Calculations on rhombohedral CsBe2ScAl6V2O18 (R-3m, #166) with HSE06 yield a calculated band gap of 4.9 eV. With r2SCAN, we obtain for trigonal Zr2NS2 (P-3m1, #164) a calculated band gap of 0.0 eV. With HSEsol, we obtain for triclinic Mg4Cd4Zn7GeSe16 (P1, #1) a calculated band gap of 1.3 eV. With r2SCAN, we obtain for Ti6VMnC8 (P2/m) a calculated band gap of 0.0 eV.